With the study of a defect in HSE06 (on r2SCAN's structures), we obtain for a tellurium-for-nitrogen substitution (Te_N) in strontium beryllium nitride SrBe₂N₂ (#140) an ionisation energy of the Te donor (E_CBM − E_D) from HSE06 of 0.09 eV and a deepest defect energy level above the VBM or below the CBM, whichever is closer (DFT-HSE06) of 0.09 eV.